Calculated properties

| Crystal | Space group | Method | ΔHf [eV per atom] | measured |
|---|---|---|---|---|
| InSe (indium selenide) | Pnnm | r2SCAN+rVV10 | -0.6 | InSe (phase not stated): formation enthalpy = -118 kJ/mol (298.15 K) |
| InClF₂ | C222₁ | r2SCAN meta-GGA | -2.3 | - |